DFT results

pair of neutral Ne and Hf atoms in vacuum, lowest electronic state found, relative to the separated-atom limit by scalar-relativistic PBE0 (remark: not checked against measurements; lacks spin-orbit coupling, which matters here) → potential energy of interaction with the atoms 0.8 Å apart 190.9 eV, potential energy of interaction with the atoms 0.9 Å apart 118.1 eV, potential energy of interaction with the atoms 1 Å apart 75.56 eV, potential energy of interaction with the atoms 1.1 Å apart 48.99 eV, potential energy of interaction with the atoms 1.2 Å apart 31.76 eV, potential energy of interaction with the atoms 1.3 Å apart 20.52 eV
bare Mo(110), tetrakis(dimethylamido)hafnium adsorbed on a full inhibitor layer of pyridine (bound by pyridine → C5H4N* + ½ H2; 4.6 per nm²), less one molecule per cell,, 1.54 nm² cell, gas at 10 Pa by transition-state theory on rev-vdW-DF2//r²SCAN+rVV10 (remark: not checked against measurements; with estimated vibrations) → lg θeq for molecular adsorption at 250 °C, with no reactions considered -10.9
amorphous Al2O3 with 7.2 OH/nm², bis(tert-butylimido)bis(dimethylamido)molybdenum adsorbed on a full inhibitor layer of bis(dimethylamino)dimethylsilane (bound by SiMe2(NMe2)2 + H* → SiC4H12N* + C2H7N; 1.8 per nm²), surface cell area 1.11 nm² by optB88-vdW//r²SCAN+rVV10 (remark: not checked against measurements; crowded by its periodic images; one patch of a glass that a learned potential made; the slab has a lower form) → adsorption energy of the intact molecule, negative when bound -0.97 eV
SrNiIn4 (Cmcm), r²SCAN geometry, a < c < b setting by r²SCAN + Boltzmann transport with a constant mean free path (remark: this method missed its lab check; the bands' parts of the mean Hall coefficient nearly cancel, so unequal scattering could change even its sign) → apparent carrier density 1/(e·abs(⟨RH⟩)) at 295 K 20.6 ×10²² cm⁻³, 295 K Hall mobility per nm of MFP 0.186 cm²/(V s)
Ta3N5 (Cmcm), Nb on Ta's site, on the 8f site with 6 N neighbours at a mean 2.09 Å by r²SCAN with HSE06 band edges (remark: a lower state may be missing) → only stable charge state 0.00 e
wurtzite Al0.75Sc0.25N with P on 2.08% of the anion sites, stress-free, one quasi-random Al36Sc12PN47 cell by r²SCAN (remark: not checked against measurements) → a-axis lattice constant 3.243 Å, unit-cell edge c 5.017 Å
initially clean TiN(100) after adsorption of 11.2 Br atoms per nm², 0.71 nm² supercell by RPBE//r²SCAN+rVV10 (remark: a rebuilt layer, which a real surface needn't reach) → work function Φ 5.58 eV, work-function difference, modified minus unmodified surface 2.94 eV
Si, substitutional indium impurity, spin magnetic moments of 1 and 0 μB in charge states 0 and -1, respectively by DD-r²SCAN (remark: depends on the cell's size) → acceptor level (-/0) above Ev 0.15 eV, acceptor level (-/0) below Ec 1.00 eV [experiment: Si (Fd-3m): defect level above the valence band 0.15 eV (for In, acceptor); Si (diamond, Fd-3m): defect level above the valence band 0.157 eV (for In, acceptor)]
Si(001)–Si3N4 interface, mean line of the regular Si atoms inside the amorphous Si3N4 in a stack by r²SCAN ΔSCF on HSE06 geometries (remark: one small model of the interface; the frozen core made Si's shifts 12% too large in test molecules; includes this model's interface dipole) → Si 2p core-electron binding energy shift (ΔCEBE), with the average inside the silicon set to zero 2.67 eV
amorphous In-Ga-Zn oxide (In:Ga:Zn = 2:1:1), In atom (bonded to 5 O and 1 H; to 6 O without the defect; 2.14 Å from the defect) at an O vacancy holding one H (charge -1; as H on metal; the missing O was bonded to 1 In, 1 Ga and 1 Zn; nearest metals Zn at 1.9 Å, In at 2.2 Å, Ga at 2.4 Å, Ga at 3.0 Å and Ga at 3.4 Å) by HSE06 on r²SCAN geometries (remark: such values missed their lab check, which had only other elements; a learned potential made the glass; metals trap two of the electrons, and in HSE06 such forms are almost never as stable as charge +1; includes a lasting rearrangement of the glass) → QCC C_Q for In-115 -262 MHz
V (Im-3m), migration of the nitrogen interstitial, N2 atmosphere at 1 bar, treated as a dilute solid solution with no compound precipitation by RPBE + harmonic transition-state theory on rescaled r²SCAN geometries and vibrations (remark: the same calculation in r2SCAN missed its lab check on diffusivities; run without spin, though r2SCAN would give the crystal moments; beyond the dilute limit, so only a formal value) → common logarithm of the permeability coefficient in atoms per metre per second at 100 °C 32.4, common logarithm of the permeability coefficient in atoms per metre per second at 400 °C 26.0, common logarithm of the permeability coefficient in atoms per metre per second at 800 °C 23.1
clean Ru(0001) surface, bis(2,4-dimethylpentadienyl)ruthenium adsorbed on a full inhibitor layer of bis(dimethylamino)dimethylsilane (bound by SiMe2(NMe2)2 → SiC6H17N2* + ½ H2; 1.9 per nm²), supercell area 1.57 nm², p_gas = 10 Pa by transition-state theory on optB88-vdW//r²SCAN+rVV10 (remark: not checked against measurements; with estimated vibrations) → lg θeq for molecular adsorption at 250 °C, with no reactions considered -6.9
C (Fd-3m), Gd on C's site by r²SCAN (remark: the spin is unsure) → number of unpaired non-4f electrons (q = +2) 1, number of unpaired non-4f electrons (q = 0) 1, number of unpaired non-4f electrons (q = -1) 0.0
low-density a-InGaZnO4 model with ρ = 4.75 g·cm⁻³, Zn atom (neighbours O at 1.89, 2.02 and 2.11 Å; H at 1.75 Å; nearest metal Ga at 2.82 Å; 1.71 Å from the defect) at an O vacancy holding one H (charge 0; as H on metal; the missing O was bonded to 1 In, 1 Ga and 1 Zn; nearest metals Zn at 1.7 Å, Ga at 1.9 Å, In at 2.8 Å, Ga at 3.2 Å and Zn at 3.7 Å) by HSE06 on r²SCAN geometries (remark: not checked against measurements; a learned potential made the glass; it may ionize in a larger cell; the isotropic part lacks core polarization; this form is never the stable one in HSE06) → isotropic part of the ⁶⁷Zn hyperfine interaction 71.2 MHz, ⁶⁷Zn hyperfine tensor eigenvalue closest to zero 67.6 MHz, principal ⁶⁷Zn hyperfine coupling constant of intermediate magnitude 68.4 MHz, largest-magnitude ⁶⁷Zn A-tensor principal component 77.7 MHz
2×1-reconstructed clean Ge(001), reaction SiH4(g) → SiH3* + H* (dissociative adsorption; SiH3 goes to the P atom and H to the Ge atom) at the two atoms of one dimer (bare Ge and bare P), 2.56 nm² supercell by r²SCAN+rVV10 → zero-point vibrational energy (ZPVE) correction to the barrier height, measured from the adsorbed state -0.02 eV, ZPE(TS) − ZPE(separated reactants) 0.01 eV, zero-point energy correction to the adsorption energy before reaction 0.03 eV, change in the product's energy relative to the separated reactants on including ZPE 0.05 eV
an isolated pair of neutral Tc and Tl atoms, lowest electronic state found, the interaction energy over the bare nuclei's repulsion by scalar-relativistic r²SCAN (remark: not checked against measurements) → interatomic screening function at 0.4 Å separation 0.0630, interatomic screening function at 0.45 Å separation 0.0494, interatomic screening function at 0.5 Å separation 0.0393, interatomic screening function at 0.6 Å separation 0.0260, interatomic screening function at 0.7 Å separation 0.0177, interatomic screening function at 0.8 Å separation 0.0119
In-Zn-O in the amorphous phase (In:Zn at. ratio 1:2), Zn atom (bonded to 4 O at 1.97 to 2.07 Å), defect-free quenched configuration #1 by LAK on r²SCAN geometries (remark: such values missed their lab check; a learned potential made the glass) → ⁶⁷Zn quadrupolar coupling constant C_Q -17.5 MHz
polar Pca2₁ phase of Hf0.5Zr0.5O2 with 6.25 cat.% Ba and compensating vacancies on 3.12% of O sites, (111) film, biaxial strain ε = +2%, one quasi-random cation arrangement in a Hf15Zr15Ba2O62 cell by r²SCAN+rVV10 (remark: the polar phase is strongly distorted) → volume per cation 34.64 Å3, mean polar displacement of the anions from their fluorite sites 0.209 Å, average in-plane stress (positive = tensile, negative = compressive) 3.0 GPa
baddeleyite (ZrO2), substitutional lithium impurity at the zirconium site, spin magnetic moments of 1 and 0 μB in charge states 0 and -1, respectively by HISS (remark: the host also self-traps holes; such values missed their lab check) → vertical emission energy for recombination of a valence band hole with the defect in charge state -1 0.39 eV, vertical excitation energy from the VBM to the defect level, initial charge state 0 3.82 eV
the gas-phase reaction WFCl5 → WCl5 + F by a collision-limit estimate on CCSD(T)//PBE0-D3(BJ) (remark: not checked against measurements; spin-orbit coupling is treated only roughly) → upper-limit estimate of log10(k∞ / s⁻¹) at T = 200 °C -22.0, upper-limit estimate of log10(k∞ / s⁻¹) at T = 300 °C -15.2, upper-limit estimate of log10(k∞ / s⁻¹) at T = 400 °C -10.4
germanium (100)-(2×1) surface with one OH group and one hydrogen atom per dimer and the groups lined up on one side of the row, band of the bend of OH bonded to Ge and Hf (the higher in wavenumber of 2 such; one mode per cell) at the reacting site after the step O-H* + HfCl4 → O-HfCl3* + HCl, 1.3 nm² surface cell by GGA-PBEsol (remark: not checked against measurements; the product may have lower forms) → surface-normal component of the infrared intensity per cell 83 km/mol
4H-SiC, complex formed by a substitutional chlorine impurity at the carbon site and hydrogen in an interstitial position, 4H, defect at C(k), charge state +1 with S = 1/2, symmetry close to C1 by PBEsol on HSE06 geometries → N↑ − N↓ summed over all C atoms 0.27 electrons, N↑ − N↓ summed over all Cl atoms 0.02 electrons, N↑ − N↓ summed over all H atoms 0.00 electrons, N↑ − N↓ summed over all Si atoms 0.70 electrons
GaN, arsenic in an interstitial position by G0W0@r²SCAN + r²SCAN relaxation energies (remark: a lower state may be missing; the host's gap may be too narrow; not converged with the cell's size; not checked against measurements) → acceptor level (-/0) above Ev 2.92 eV
H interstitial in amorphous In-Ga-Zn-O (In:Ga:Zn = 10:1:1), Fermi level at the conduction band edge, relative to ½H2 by HISS (remark: a learned potential made the glass; the activation energy is too high, to judge by measurements) → std. dev. over samples of the combined lowest formation energy and long-range migration barrier, charge +1 0.07 eV